PBE+D3(BJ) gives the neutral Sb_Al defect in Ga₂AlP₂Sb (P3m1) (vs. pure elements, 24 atoms/cell) (remark: doubtful: it includes the strain energy of another functional's geometry) a formation energy of 2.7 eV.

PBEsol gives the F_O defect (site 1 of 2) in Rb₃NbO₈ (I-42m) (1 of 16 replaced) a net spin moment of the cell of 1 μB and a largest spin moment on one atom of 0.260 μB.

PBE predicts that GaB₃N₂P₂ (Cm) (remark: doubtful: it includes the strain energy of another functional's geometry) has a formation energy of -0.2 eV per atom.

PBE predicts that the (0 0 1) facet of NaHg (Cmcm) (5.3 Å thin film) has a mean distance to the nearest neighbour of 3.154 Å, a distance between the film's outermost nuclei of 3.378 Å and a shortest distance between two atoms of 3.045 Å.

AM05 predicts that MgSn₂O₃ (P2₁/m) has a calculated smallest direct gap of 1.281 eV.

PBE+D3(BJ) predicts that a sheet of HfSSe (P3m1) (4 monolayers) has an ionization potential of 5.7 eV.

rVV10 gives a neutral S vacancy in Mo2STe3 (P3m1) (24-atom cell) a mean outward shift of the defect site's first shell of neighbours of 0.025 Å and a largest shift of a host atom of 0.145 Å.

PBE+SOC predicts that the (0001) facet of 2H-silver (14.5 Å thin film) has a work function of 4.3 eV. Experiment gives Ag (Fm-3m) a work function of 4.7 eV (clean surface).

PW91 gives NiPtAs4 (P21/c) a volume of 18 Å³ per atom.

PBE gives the Mg_Al defect (next to 4 N) in Ga₂Al₂N₃As (P3m1) (1 of 8 replaced) a lattice constant a of 3.351 Å, a lattice constant c of 11.40 Å, a mean distance from the doped site to its 4 nearest neighbours of 2.110 Å and a change in volume per atom of 0.459 %.

r2SCAN predicts that the (11-20) surface of AlBAsSb (R3m) (7.8 Å film) has an ionization potential of 4.9 eV.

PBE+D3(BJ) predicts that the Cl_S defect (site 1 of 4) in Cd₃Zn₃S₄Se₂ (P3m1) (1 of 12 replaced) (remark: doubtful: it includes the strain energy of another functional's geometry) has a substitution energy of 0.9 eV.

PBEsol predicts that the (11-20) surface of SrCu2Ga (R-3m) (6.4 Å film) has a surface energy of 1.1 J/m².

PBEsol predicts that Ag₂LiZn (P4/mmm) (remark: doubtful) has a density of states within about 0.4 eV of the Fermi level of 0.313 states/eV per atom and an energy of mixing from AgZn and AgLi in the Pm-3m structure of -43.47 meV/atom.

PBE gives TaNbN₂ (P-6) a density of states within about 0.4 eV of the Fermi level of 0.118 states/eV per atom.

PW91 predicts that the (10-10) facet of In₅AlN₆ (P31m) (15.6 Å thin film) has an ionization potential of 5.4 eV.

PBE+D3(BJ) predicts that the I_Te defect (next to 3 Sb) in BiSbTe₃ (C2/m) (1 of 18 replaced) has a lattice constant a of 7.638 Å, a lattice constant b of 4.345 Å, a lattice constant c of 19.91 Å, a mean distance from the doped site to its 3 nearest neighbours of 3.221 Å and a change in volume per atom of 1.103 %.

PBE gives the Li_Ag defect (site 2 of 3) in AuAg₅ (P-3m1) (1 of 20 replaced) (remark: doubtful: it includes the strain energy of another functional's geometry) a substitution energy of -0.6 eV.

r2SCAN predicts that B2 ScCu (Pm-3m) has a density of states within about 0.4 eV of the Fermi level of 0.697 states/eV per atom.

LDA predicts that a (110) film of SrMgScCd (~8 Å thick, outermost Sr replaced by Ca) has a mean distance to the nearest neighbour of 2.986 Å, a height between the outermost atoms of 5.609 Å and a distance from a replaced site to the nearest atom of the rest of the film of 3.270 Å.

PBEsol predicts that a sheet of Mo₂S₃Te has a hole mass (harmonic mean over directions) of 1.832 m_e.

PBEsol predicts that HfSi₂O₆ (C2) has a hole mass (harmonic mean over directions) of 3.782 m_e.

r2SCAN predicts that Cd3Se2S (Cmc21) has a lattice constant a of 12.86 Å, a lattice constant b of 7.417 Å, a lattice constant c of 6.978 Å, a density of 5.264 g/cm³, a mean distance to the nearest neighbour of 2.585 Å and a shortest distance between two atoms of 2.550 Å.

PBEsol gives the (0 1 0) facet of GeSc₂Se₂Te₂ (Imm2) (8.6 Å thin film) a surface energy of 0.4 J/m².